According to DFT-LDA, ordered Bi$_2$S$_{0.5}$Se$_{0.5}$Te$_2$ (Pm, No. 6) has a calculated band gap E$_g$ of 0.33 eV.
According to DFT (PBEsol), Mo2Si (I4/mmm) has a ρλ figure of merit for basal-plane transport of 10.12 10⁻¹⁶ Ω m² and an out-of-plane (c-axis) ρλ product of 10.64 10⁻¹⁶ Ω m².